Computed values

surface step CH3OH* + Cl* → CH3O* + HCl* on the (111) face of rhodium | r²SCAN+rVV10//rev-vdW-DF2 (remark: the same calculation in rev-vdW-DF2 missed its lab check; only an estimate, as no saddle converged; the slab's lower magnetic state isn't used) | reaction barrier referenced to the separately adsorbed reactants 1.64 eV